{"compound": "Rb2KCl3", "space_group": "Immm", "method": "r²SCAN+rVV10", "electron density-of-states effective mass [m0]": 0.43, "effective density of states at the conduction band edge at 300 K [cm⁻³]": 7.2e+18, "CB1–CB2 separation [eV]": 1.82, "hole effective mass m_p* [m0]": 4.0, "valence band DOS mass [m0]": 7.8, "effective density of states in the valence band at 300 K [cm⁻³]": 5.4e+20}
{"compound": "K2Co(SO4)2·6H2O", "space_group": "P21/c", "method": "r²SCAN+U", "electron density-of-states effective mass [m0]": 22, "effective density of states at the conduction band edge at 300 K [cm⁻³]": 2.5e+21, "CB1–CB2 separation within the CBM spin channel [eV]": 0.00, "absolute energy difference between the majority- and minority-spin conduction band edges [eV]": 0.96, "valence band DOS mass [m0]": 14, "effective density of states in the valence band at 300 K [cm⁻³]": 1.4e+21}
{"compound": "chalcopyrite SnZnP2", "method": "DFT (r2SCAN)", "electron density-of-states effective mass [m0]": 0.10, "effective density of states at the conduction band edge at 300 K [cm⁻³]": 8.4e+17, "CB1–CB2 separation [eV]": 0.32, "hole effective mass m_p* [m0]": 0.41, "valence band DOS mass [m0]": 1.3, "effective density of states in the valence band at 300 K [cm⁻³]": 3.8e+19}
{"compound": "OsCrCsO6", "space_group": "P312", "method": "DFT (r2SCAN)", "electron density-of-states effective mass [m0]": 12, "effective density of states at the conduction band edge at 300 K [cm⁻³]": 1.1e+21, "CB1–CB2 separation within the CBM spin channel [eV]": 0.00, "hole effective mass m_p* [m0]": 3.1, "valence band DOS mass [m0]": 6.1, "effective density of states in the valence band at 300 K [cm⁻³]": 3.8e+20}
{"compound": "GaBiSr2Se5", "space_group": "Cmc21", "method": "r²SCAN+rVV10", "electron density-of-states effective mass [m0]": 0.28, "effective density of states at the conduction band edge at 300 K [cm⁻³]": 3.7e+18, "CB1–CB2 separation [eV]": 0.61, "hole effective mass m_p* [m0]": 0.75, "valence band DOS mass [m0]": 1.2, "effective density of states in the valence band at 300 K [cm⁻³]": 3.3e+19}
{"compound": "Rb2Cd2Se2S", "space_group": "C2/m", "method": "r²SCAN+rVV10", "electron density-of-states effective mass [m0]": 0.24, "effective density of states at the conduction band edge at 300 K [cm⁻³]": 3e+18, "CB1–CB2 separation [eV]": 1.49, "hole effective mass m_p* [m0]": 1.2, "valence band DOS mass [m0]": 2.8, "effective density of states in the valence band at 300 K [cm⁻³]": 1.2e+20}
{"compound": "AlMnCl5", "space_group": "C2/c", "method": "r²SCAN+U+rVV10", "electron density-of-states effective mass [m0]": 2.1, "effective density of states at the conduction band edge at 300 K [cm⁻³]": 7.7e+19, "CB1–CB2 separation within the CBM spin channel [eV]": 0.12, "hole effective mass m_p* [m0]": 4.7, "valence band DOS mass [m0]": 6.4, "effective density of states in the valence band at 300 K [cm⁻³]": 4e+20}
{"compound": "RbHg2MnBr8", "space_group": "P-1", "method": "r²SCAN+U+rVV10", "electron density-of-states effective mass [m0]": 1.3, "effective density of states at the conduction band edge at 300 K [cm⁻³]": 3.7e+19, "CB1–CB2 separation within the CBM spin channel [eV]": 2.20, "absolute energy difference between the majority- and minority-spin conduction band edges [eV]": 1.79, "hole effective mass m_p* [m0]": 1.5, "valence band DOS mass [m0]": 1.6}